Relaxed structures from a DFT study of interstitial Cu at the Al core of the perfect 60° dislocation in AlAs (F-43m)

They can include metastable forms and reference structures, such as a clean host or a free molecule. Learned potentials proposed many of the starting structures, and made any amorphous part.

The defect in the dipole's cell (Al288As288Cu, charge +1), relaxed in r2SCAN:
577
Lattice="18.933 -19.7561 -0.9002 22.6942 19.7561 0.4501 0 0 16.0645" pbc="T T T"
As 24.817 -0.421 -0.272
Cu 28.094 -4.428 0.045
As 23 -3.713 -0.019
Al 18.325 -2.872 -0.029
Al 25.282 -2.847 -0.02
As 20.875 -6.996 0.147
Al 23.177 -6.176 0.12
As 16.088 -3.748 0.068
As 30.372 -3.396 0.133
As 20.666 -16.875 0.214
Al 23.039 -16.043 0.209
As 23.202 -13.571 0.231
Al 25.563 -12.789 0.24
As 25.611 -10.285 0.213
Al 20.937 -9.46 0.213
Al 27.965 -9.527 0.244
As 27.957 -6.942 0.182
Al 16.264 -6.191 0.219
Al 30.346 -6.012 0.236
Al 16.144 -16.049 0.273
As 16.291 -13.595 0.332
Al 18.595 -12.75 0.266
As 18.633 -10.291 0.266
Al 14.069 -9.488 0.391
As 14.008 -7.062 0.399
Al 11.623 -3.01 0.429
As 11.117 -0.63 0.354
As 11.782 -10.303 0.518
Al 33.049 -2.735 0.465
Al 9.461 -6.375 0.628
As 40.479 -0.437 0.616
Al 35.998 0.448 0.65
As 7.141 -7.059 0.737
As 33.595 -0.336 0.711
As 9.45 -3.991 0.758
As 36.528 2.864 0.788
Al 5.165 -2.843 0.892
Al 34.49 7.043 0.906
Al 32.188 3.95 0.954
As 32.171 6.347 1.009
As 5.74 -0.429 1.086
Al 8.178 0.336 1.082
Al 1.222 0.446 1.057
As 8.852 2.755 1.132
As 29.924 3.117 1.066
Al 29.845 10.286 1.113
Al 11.356 3.452 1.245
As 11.332 6.005 1.227
Al 27.582 7.084 1.178
As 13.676 9.452 1.238
As 27.543 9.505 1.204
As 25.328 6.189 1.298
Al 13.663 6.926 1.294
As 20.683 9.448 1.329
Al 16.025 10.27 1.307
Al 22.991 10.291 1.301
As 23.048 12.749 1.333
As 16.093 12.76 1.311
Al 25.355 13.609 1.291
As 16.247 2.843 1.421
Al 25.457 3.746 1.357
As 18.411 6.153 1.364
Al 20.72 6.985 1.356
Al 18.457 13.566 1.353
As 18.663 16.032 1.415
As 25.536 16.062 1.375
Al 21.042 16.885 1.42
As 14.415 -0.528 1.52
As 23.216 2.863 1.455
Al 18.555 3.687 1.45
Al 16.655 0.391 1.625
As 21.354 -0.436 1.711
As 28.263 -0.359 1.729
Al 23.61 0.43 1.698
As 19.512 -3.715 2.002
As 26.612 -3.659 2.03
Al 21.783 -2.872 1.963
Al 30.259 0.925 2
As 24.385 -6.985 2.143
Al 19.699 -6.17 2.149
Al 14.914 -2.915 2.056
Al 28.987 -2.729 2.11
Al 19.554 -16.037 2.23
Al 22.053 -12.747 2.241
As 22.104 -10.277 2.224
Al 24.431 -9.467 2.22
As 17.421 -7.014 2.227
Al 26.704 -6.164 2.195
As 17.222 -16.902 2.269
As 19.725 -13.576 2.267
As 29.129 -10.33 2.28
Al 17.491 -9.463 2.279
As 31.485 -6.889 2.279
Al 15.193 -12.741 2.354
As 15.205 -10.303 2.385
Al 12.863 -6.265 2.424
Al 33.876 -6.148 2.415
As 12.738 -3.847 2.418
Al 10.632 -9.532 2.547
As 34.06 -3.666 2.493
Al 36.501 -2.864 2.535
As 10.603 -7.131 2.611
Al 39.411 0.424 2.634
As 37.033 -0.439 2.651
Al 6.053 -6.214 2.767
Al 8.446 -3.103 2.803
Al 32.657 0.702 2.764
Al 35.522 3.787 2.816
As 6.133 -3.781 2.877
As 33.227 3.067 2.935
As 35.592 6.212 2.895
Al 31.033 7.111 3.038
As 9.012 -0.73 3.106
As 2.294 -0.411 3.06
Al 4.675 0.44 3.091
As 5.242 2.871 3.115
Al 7.675 3.621 3.137
Al 28.776 3.911 3.103
As 30.998 9.517 3.1
As 7.787 6.117 3.155
As 28.741 6.317 3.168
Al 10.161 6.886 3.219
Al 12.516 10.326 3.227
Al 26.413 10.317 3.228
As 12.662 2.728 3.284
As 14.884 6.128 3.322
Al 24.174 7.012 3.311
As 17.195 9.445 3.323
As 24.128 9.461 3.301
Al 19.526 10.269 3.338
As 26.442 12.754 3.284
Al 13.13 0.261 3.429
As 26.609 2.909 3.367
Al 14.987 3.639 3.392
As 21.891 6.162 3.368
Al 17.215 6.965 3.361
As 19.595 12.737 3.358
Al 21.927 13.58 3.351
As 22.134 16.038 3.42
Al 24.473 16.915 3.398
As 19.766 2.861 3.48
Al 22.044 3.707 3.451
As 17.882 -0.44 3.678
As 24.825 -0.426 3.743
Al 20.147 0.416 3.682
Al 27.05 0.503 3.698
As 23.02 -3.71 3.994
Al 18.325 -2.872 3.988
Al 25.31 -2.847 4.038
Al 23.183 -6.176 4.143
As 16.088 -3.748 4.084
As 20.666 -16.875 4.23
Al 23.039 -16.042 4.225
As 23.204 -13.571 4.248
As 25.619 -10.285 4.232
Al 20.938 -9.458 4.231
As 20.879 -6.994 4.164
As 27.976 -6.925 4.2
Al 16.265 -6.19 4.236
As 30.361 -3.427 4.167
Al 16.14 -16.052 4.29
As 16.29 -13.597 4.348
Al 18.594 -12.75 4.283
Al 25.563 -12.782 4.258
As 18.634 -10.291 4.282
Al 27.958 -9.452 4.269
Al 30.311 -5.994 4.258
Al 14.07 -9.488 4.408
As 14.008 -7.061 4.415
Al 11.624 -3.01 4.446
As 11.117 -0.63 4.369
As 11.782 -10.303 4.534
Al 32.909 -2.751 4.476
Al 9.461 -6.375 4.644
As 40.48 -0.438 4.634
As 33.578 -0.358 4.729
Al 35.976 0.44 4.668
As 7.141 -7.059 4.753
As 9.45 -3.991 4.774
As 36.524 2.857 4.805
Al 5.165 -2.844 4.908
Al 34.491 7.044 4.923
Al 32.19 3.951 4.971
As 32.172 6.348 5.025
As 5.739 -0.428 5.102
Al 8.178 0.336 5.099
Al 1.222 0.446 5.074
As 8.852 2.755 5.149
As 29.927 3.118 5.081
Al 29.846 10.286 5.129
As 11.331 6.006 5.245
Al 27.582 7.085 5.194
As 27.543 9.505 5.22
Al 11.355 3.453 5.261
As 25.329 6.19 5.314
Al 13.662 6.929 5.31
As 20.683 9.448 5.346
As 13.674 9.454 5.255
Al 16.023 10.272 5.324
Al 22.991 10.291 5.317
As 23.048 12.749 5.35
As 16.091 12.76 5.33
Al 25.355 13.609 5.308
As 16.247 2.843 5.437
Al 25.457 3.747 5.373
As 18.411 6.154 5.381
Al 20.72 6.986 5.372
Al 18.454 13.565 5.37
As 18.666 16.03 5.438
As 25.536 16.062 5.392
Al 21.043 16.884 5.439
As 14.415 -0.528 5.536
As 23.217 2.861 5.47
Al 18.555 3.687 5.466
Al 16.655 0.392 5.641
As 21.358 -0.438 5.726
As 28.269 -0.362 5.746
Al 23.616 0.427 5.715
As 19.517 -3.715 6.016
Al 21.792 -2.875 5.978
Al 30.256 0.928 6.024
As 26.626 -3.656 6.051
Al 14.914 -2.914 6.073
Al 28.968 -2.755 6.107
Al 19.553 -16.037 6.246
As 22.106 -10.275 6.24
Al 24.433 -9.462 6.231
As 17.422 -7.013 6.244
As 24.4 -6.98 6.159
Al 19.7 -6.17 6.165
Al 26.723 -6.141 6.184
As 17.22 -16.903 6.285
As 19.725 -13.576 6.283
Al 22.053 -12.746 6.257
As 29.124 -10.328 6.287
Al 17.491 -9.463 6.295
As 31.482 -6.889 6.288
Al 15.193 -12.741 6.37
As 15.205 -10.303 6.401
Al 12.863 -6.265 6.44
Al 33.867 -6.138 6.431
As 12.738 -3.847 6.435
As 34.036 -3.656 6.484
Al 36.477 -2.865 6.545
Al 10.632 -9.532 6.563
As 10.603 -7.131 6.627
Al 39.405 0.423 6.649
As 37.028 -0.442 6.664
Al 6.053 -6.214 6.783
Al 8.447 -3.103 6.819
Al 32.656 0.7 6.779
Al 35.521 3.786 6.832
As 6.134 -3.781 6.893
As 35.593 6.211 6.911
As 33.227 3.066 6.951
As 9.012 -0.73 7.122
As 2.295 -0.411 7.077
Al 4.675 0.44 7.107
As 5.242 2.871 7.131
Al 28.777 3.911 7.118
Al 31.034 7.112 7.055
As 30.998 9.517 7.116
Al 7.675 3.623 7.154
As 7.787 6.118 7.171
As 28.741 6.317 7.184
Al 10.16 6.896 7.234
Al 12.508 10.33 7.245
Al 26.414 10.317 7.244
As 12.662 2.728 7.3
As 14.883 6.13 7.338
Al 24.174 7.013 7.327
As 17.194 9.445 7.339
As 24.128 9.462 7.317
As 26.442 12.754 7.3
Al 13.13 0.262 7.444
As 26.609 2.909 7.383
Al 14.987 3.641 7.408
As 21.891 6.162 7.383
Al 17.214 6.966 7.377
Al 19.525 10.269 7.355
As 19.594 12.736 7.375
Al 21.926 13.579 7.368
As 22.134 16.038 7.438
Al 24.473 16.915 7.415
As 19.766 2.861 7.496
Al 22.044 3.707 7.465
As 17.883 -0.441 7.693
Al 20.148 0.416 7.695
Al 27.046 0.5 7.706
As 24.823 -0.43 7.76
As 23.021 -3.708 8.013
Al 18.327 -2.872 8.002
Al 25.323 -2.861 8.012
As 16.09 -3.748 8.1
As 20.665 -16.875 8.246
Al 23.039 -16.041 8.241
As 25.62 -10.283 8.245
Al 20.938 -9.458 8.246
As 20.881 -6.994 8.179
As 27.973 -6.922 8.208
Al 23.186 -6.173 8.151
As 30.359 -3.425 8.177
Al 16.139 -16.052 8.305
As 23.204 -13.57 8.264
Al 18.594 -12.75 8.298
Al 25.563 -12.78 8.272
As 18.634 -10.291 8.298
Al 27.961 -9.448 8.277
Al 16.265 -6.19 8.252
Al 30.309 -5.993 8.268
As 16.29 -13.597 8.364
Al 14.07 -9.488 8.424
As 14.008 -7.061 8.431
As 11.118 -0.63 8.385
Al 11.624 -3.01 8.462
Al 32.905 -2.758 8.483
As 11.782 -10.303 8.55
As 40.477 -0.438 8.648
Al 9.461 -6.375 8.661
As 33.58 -0.363 8.743
Al 35.975 0.438 8.682
As 7.141 -7.059 8.769
As 9.45 -3.991 8.79
As 36.524 2.856 8.82
Al 5.166 -2.844 8.924
Al 34.491 7.043 8.938
Al 32.19 3.95 8.986
As 32.171 6.348 9.041
As 5.74 -0.429 9.118
Al 8.178 0.337 9.114
Al 1.22 0.446 9.089
As 29.926 3.117 9.097
Al 29.846 10.286 9.145
As 8.852 2.755 9.164
Al 27.583 7.084 9.21
As 27.544 9.505 9.237
Al 11.355 3.455 9.277
As 11.331 6.007 9.259
As 25.329 6.19 9.33
Al 13.661 6.93 9.325
As 13.673 9.454 9.27
Al 16.021 10.275 9.339
Al 22.99 10.291 9.333
As 16.088 12.763 9.344
Al 25.355 13.609 9.324
Al 25.457 3.747 9.387
As 18.411 6.153 9.396
Al 20.72 6.985 9.388
As 20.683 9.448 9.361
As 23.048 12.748 9.366
Al 18.451 13.567 9.385
As 18.657 16.032 9.448
As 25.537 16.062 9.408
As 16.247 2.844 9.453
As 23.216 2.864 9.486
Al 18.555 3.687 9.481
Al 21.037 16.884 9.453
As 14.415 -0.528 9.552
As 21.356 -0.437 9.742
Al 16.655 0.392 9.656
Al 23.612 0.431 9.721
As 28.268 -0.363 9.757
As 19.516 -3.715 10.033
Al 21.79 -2.874 9.987
Al 30.259 0.924 10.033
As 26.627 -3.658 10.06
Al 14.914 -2.915 10.088
Al 28.968 -2.755 10.112
Al 24.433 -9.462 10.242
As 24.4 -6.98 10.172
Al 19.701 -6.17 10.178
Al 26.723 -6.142 10.19
As 17.22 -16.903 10.301
Al 19.553 -16.037 10.261
As 19.725 -13.576 10.299
Al 22.053 -12.746 10.272
As 22.106 -10.275 10.255
As 29.124 -10.328 10.3
Al 17.491 -9.463 10.311
As 17.422 -7.014 10.259
As 31.482 -6.89 10.301
Al 15.193 -12.741 10.385
As 15.205 -10.304 10.417
Al 33.866 -6.138 10.446
Al 12.862 -6.265 10.456
As 12.738 -3.847 10.451
As 34.035 -3.656 10.498
Al 10.632 -9.532 10.579
As 10.603 -7.131 10.643
Al 36.476 -2.865 10.559
As 37.029 -0.442 10.679
Al 39.406 0.423 10.664
Al 6.053 -6.214 10.799
Al 8.447 -3.103 10.835
Al 32.659 0.699 10.788
Al 35.521 3.786 10.846
As 6.134 -3.781 10.909
As 35.593 6.211 10.927
As 33.227 3.065 10.967
As 9.012 -0.73 11.138
As 2.295 -0.411 11.092
Al 4.675 0.44 11.123
As 5.242 2.871 11.146
Al 28.777 3.91 11.134
Al 31.033 7.111 11.07
As 30.998 9.517 11.132
Al 7.675 3.623 11.169
As 7.787 6.118 11.186
As 28.741 6.316 11.2
Al 10.16 6.895 11.248
As 12.662 2.728 11.315
Al 24.174 7.012 11.343
As 24.128 9.461 11.333
Al 12.508 10.33 11.259
Al 26.413 10.317 11.261
As 26.442 12.754 11.316
As 26.608 2.91 11.398
Al 14.987 3.64 11.423
As 14.883 6.129 11.353
As 21.891 6.162 11.399
Al 17.214 6.966 11.393
As 17.194 9.445 11.354
Al 19.525 10.269 11.37
As 19.594 12.737 11.389
Al 21.925 13.579 11.383
As 22.133 16.038 11.45
Al 24.472 16.915 11.429
Al 13.13 0.262 11.46
As 19.765 2.862 11.512
Al 22.043 3.707 11.481
As 17.881 -0.44 11.709
Al 20.146 0.416 11.71
Al 27.047 0.502 11.713
As 24.82 -0.419 11.774
As 23.014 -3.711 12.032
Al 18.324 -2.872 12.017
Al 25.299 -2.846 11.976
As 16.088 -3.748 12.116
As 20.879 -6.994 12.195
As 27.976 -6.926 12.218
Al 23.183 -6.177 12.16
As 30.359 -3.428 12.186
As 20.666 -16.875 12.261
Al 16.14 -16.052 12.321
Al 23.039 -16.042 12.256
As 23.204 -13.571 12.279
Al 18.594 -12.75 12.314
Al 25.563 -12.782 12.287
As 18.634 -10.292 12.314
As 25.619 -10.285 12.259
Al 20.938 -9.459 12.26
Al 27.958 -9.453 12.286
Al 16.264 -6.191 12.267
Al 30.311 -5.994 12.278
As 16.29 -13.597 12.38
Al 14.069 -9.488 12.44
As 14.008 -7.062 12.447
As 11.117 -0.63 12.401
Al 11.624 -3.01 12.478
Al 32.905 -2.751 12.492
As 11.781 -10.304 12.566
Al 9.461 -6.375 12.677
As 40.48 -0.438 12.663
Al 35.979 0.439 12.696
As 7.141 -7.06 12.785
As 9.45 -3.991 12.806
As 33.582 -0.361 12.756
As 36.524 2.856 12.836
Al 5.165 -2.844 12.94
Al 32.188 3.948 13.002
Al 34.49 7.043 12.954
As 5.74 -0.429 13.134
Al 8.178 0.336 13.13
Al 1.222 0.446 13.105
As 29.925 3.113 13.114
As 32.17 6.346 13.058
As 8.852 2.755 13.18
Al 27.582 7.084 13.226
Al 29.846 10.286 13.161
Al 11.355 3.453 13.293
As 11.332 6.005 13.272
As 25.328 6.189 13.346
Al 13.662 6.928 13.342
As 13.674 9.453 13.284
As 27.543 9.504 13.253
Al 22.99 10.291 13.349
Al 25.355 13.609 13.34
Al 25.457 3.746 13.404
As 18.411 6.154 13.412
Al 20.72 6.985 13.404
As 20.683 9.448 13.377
Al 16.023 10.272 13.354
As 23.048 12.749 13.381
As 16.09 12.762 13.358
Al 18.454 13.566 13.4
As 25.536 16.062 13.423
As 16.247 2.843 13.469
As 23.215 2.864 13.503
Al 18.555 3.687 13.498
As 18.662 16.031 13.458
Al 21.041 16.884 13.467
As 14.415 -0.528 13.568
Al 16.655 0.392 13.672
Al 23.609 0.43 13.742
As 21.353 -0.436 13.758
As 28.258 -0.359 13.776
As 19.511 -3.715 14.048
Al 21.782 -2.871 14.006
As 26.603 -3.67 14.091
Al 14.914 -2.915 14.104
Al 28.971 -2.735 14.103
Al 30.257 0.921 14.052
As 24.383 -6.987 14.191
Al 19.699 -6.17 14.195
Al 26.702 -6.172 14.182
As 17.222 -16.902 14.317
Al 19.554 -16.037 14.277
As 19.725 -13.577 14.315
Al 22.053 -12.748 14.287
As 22.103 -10.278 14.271
As 29.131 -10.332 14.307
Al 17.491 -9.463 14.327
Al 24.43 -9.468 14.254
As 17.421 -7.014 14.275
As 31.485 -6.891 14.31
Al 15.193 -12.741 14.401
As 15.205 -10.304 14.433
Al 12.862 -6.265 14.472
Al 33.874 -6.147 14.463
As 12.738 -3.847 14.467
As 34.049 -3.663 14.498
Al 10.632 -9.533 14.595
Al 36.495 -2.864 14.572
As 10.603 -7.131 14.66
As 37.034 -0.44 14.693
Al 39.411 0.424 14.679
Al 6.053 -6.214 14.815
Al 32.661 0.699 14.798
As 6.133 -3.781 14.925
Al 8.446 -3.103 14.851
Al 35.521 3.786 14.862
As 35.592 6.211 14.943
As 33.227 3.065 14.984
As 2.294 -0.411 15.108
Al 4.675 0.44 15.139
Al 28.776 3.91 15.15
Al 31.033 7.111 15.086
As 30.997 9.516 15.148
As 9.012 -0.73 15.154
As 5.242 2.871 15.162
Al 7.675 3.621 15.185
As 7.787 6.117 15.202
As 28.74 6.316 15.216
As 12.662 2.728 15.331
Al 10.162 6.886 15.264
As 24.128 9.461 15.349
Al 12.517 10.325 15.276
Al 26.413 10.317 15.276
As 26.442 12.754 15.332
As 26.608 2.909 15.415
Al 14.987 3.639 15.44
As 14.884 6.128 15.37
As 21.891 6.162 15.416
Al 17.215 6.965 15.409
Al 24.174 7.012 15.359
As 17.195 9.445 15.37
Al 19.526 10.269 15.386
As 19.595 12.737 15.405
Al 21.927 13.58 15.399
Al 24.473 16.915 15.446
Al 13.13 0.261 15.477
As 19.765 2.862 15.528
Al 22.044 3.707 15.499
As 22.133 16.038 15.467
As 17.881 -0.441 15.726
Al 20.146 0.417 15.729
Al 27.042 0.501 15.739
